DFT results

According to GGA-PBEsol, a hydrogen interstitial neighboring substitutional arsenic in diamond-cubic germanium (Fd-3m, #227) (C3v-symmetric defect of charge 0, computed at the measured unit-cell dimensions) (remark: the cell may be too small) has a H–Ge bond length at the defect (64-site supercell, single k-point) of 1.633 Å.